r2SCAN meta-GGA gives I at an interstitial site (I_i) in Al4ZnNi2La [No. 71] (remark: with one Al atom pushed out of its site) a partial atomic volume of a single added I atom of 38.6 Å3.

r2SCAN meta-GGA gives interstitial I in Zr5N6 [C2/m] a partial atomic volume of a single added I atom of 19.9 Å3 and a net spin moment change of the simulation cell after inserting one iodine atom of 0.00 μB.

r2SCAN meta-GGA predicts that I at an interstitial site (I_i) in Lu2CaO4 [No. 62] has a partial atomic volume of a single added I atom of 55.7 Å3 and a net spin moment change of the simulation cell after inserting one iodine atom of 1 μB.